Calculated properties

We ran VASP (PBEsol) with Borisov's relation on Cu with 0.14% Zr, 120 nm grains and Σ5(310) boundaries and found that its solute content of the grain interiors is 0.046 at% and its energy change on segregation is -1.75 eV.
When Ag with 0.08% Sn, 40 nm grains and Σ5(310) boundaries is calculated with PBE segregation energy in McLean's isotherm, the solute content of the grain interiors is 0.063 at%.